formula; space group; case; functional; result
BaCu2O2; I41/amd; Au substituting for Cu, 1 in 12; PBEsol; energy of substitution 0.5 eV
MnSn (10-11); No. 191; 7.4 Å thick; r2SCAN; surface energy per unit area 1.1 J/m²
BaMgH4 (110); No. 63; 3.9 Å thick; HISS; electron affinity 1.3 eV
Pt7Sn3 (100); No. 12; 15.2 Å thick; HSE06; theoretical energy gap 0.0 eV
Ba2HgPSb (010); No. 11; 11.7 Å thick; HISS+SOC; electron affinity 2.9 eV
Rb2PdI6 (101); No. 87; 12.7 Å thick; HSE06; surface energy per unit area 0.0 J/m²
W5Mo3; No. 155; -; HISS; theoretical energy gap 0.0 eV
wurtzite-stannite Cu2ZnSiSe4; -; In replacing Si, site fraction 1/4; HSE06; energy of substitution 0.5 eV